transition-state theory on r2SCAN+rVV10 (no better than guessing on published processes) predicts that the initial uptake of HfCl4 after the inhibitor trimethoxy(propyl)silane (100 Pa; a full layer wherever it stays) on TiN(111) having a complete layer of O at the next N positions with H on one O in three, as against amorphous SiO2 with 4.1 OH/nm² (partial pressure of the precursor: 10 Pa) (remark: this method missed its lab check on sticking probabilities; first steps on ideal surfaces, not a film's selectivity; one patch of a glass that a learned potential made; the slab has a lower form; this approach missed its lab check on selectivity; uptake on oxidised TiN may be too high) has a decades of uptake selectivity, oxidised TiN over SiO2, at 150 °C of -5.7, a decades of uptake selectivity, oxidised TiN over SiO2, at 250 °C of -5.7 and a decades of uptake selectivity, oxidised TiN over SiO2, at 350 °C of 0.0.
DFT-r2SCAN predicts that low-density a-InGaZnO4 containing one V_O, ρ = 5.53 g cm⁻³ (168-atom supercell, sample 5, EF at the CBM, referenced to ½O2) (remark: a learned potential made the glass; not checked against measurements; corrected for the glass's own relaxation) has a formation energy at the most stable site in charge state +2 of 2.33 eV.
DFT-r2SCAN gives a Zn atom (bonded to 4 O; 3.35 Å from the defect) (the lower in shift of 2 such) at an O vacancy (charge +2; the missing O was bonded to 1 In and 3 Zn; nearest metals Zn at 1.7 Å, In at 2.0 Å, Zn at 2.6 Å, Zn at 3.1 Å and Zn at 3.2 Å) in In-Zn-O in the amorphous phase (In:Zn at. ratio 1:3) (remark: not checked against measurements; a learned potential made the glass; without the cell's charged background, about 0.2 eV higher per unit of positive charge; with the core hole its sign may differ) an initial-state contribution to the Zn 1s binding energy shift from the average over Zn atoms in the defect-free film of -0.09 eV and a change in the atom's initial-state Zn 1s binding energy on introducing the defect of -0.04 eV.
TASK on r2SCAN+rVV10 geometries gives the Ru/o-Hf0.5Zr0.5O2/Ru stack in short circuit ((111)-oriented Pca2_1 film, (0001)-oriented metal) (6 cation planes thick, ordered alloy, at +2% biaxial strain, hcp Ru strained to fit the film, abrupt single-domain model, polarization counted from cubic fluorite) (remark: the same calculation in r2SCAN+rVV10 missed its lab check; includes any change in the interface's bonding) a change in electron Schottky barrier height on polarization reversal (P away from minus toward the electrode) of -0.19 eV.
r2SCAN + T-matrix and Boltzmann transport predicts that substitutional zinc on the indium site in zinc-blende indium(III) arsenide (charge state -1, free-carrier scattering neglected, defect concentration 1 × 10²⁰ cm⁻³) (remark: this method missed its lab check on dopants that give free carriers; the defect's scattering is probably a little low; the change in the bonds probably reaches beyond the atoms calculated; the host's gap nearly or wholly closes in this functional) has a lattice thermal conductivity κL at 300 K for a boundary mean free path of 20 nm of 3.11 W/m·K, a lattice thermal conductivity κL at 300 K for a boundary mean free path of 100 nm of 6.74 W/m·K and a lattice thermal conductivity κL at 300 K for a boundary mean free path of 1000 nm of 13.7 W/m·K.
rev-vdW-DF2//r2SCAN+rVV10 gives the removal of one surface atom as AlF3(g) on initially bare AlN(10-10), after adsorbing 6.5 HF per nm² (0.93 nm² cell) (remark: not checked against measurements; an upper bound) a removal energy at the easiest site found, with any ligands taken from the surface of 7.23 eV.
r2SCAN+rVV10 gives the reaction F* + HfCl4 → Cl* + HfFCl3 on TiN(111) surface with 1 ML of F at the lattice positions of the next N layer (slab cell with a surface area of 0.93 nm²) a d(Cl–Ti) of the new bond in the product of 2.47 Å.
DFT-PBEsol gives zinc(II) oxide (space group P63mc) (wurtzite phase, under uniaxial tensile stress in the [2-1-10] direction) (remark: not checked against measurements) an engineering strain corresponding to the ideal tensile strength of 17.5 %.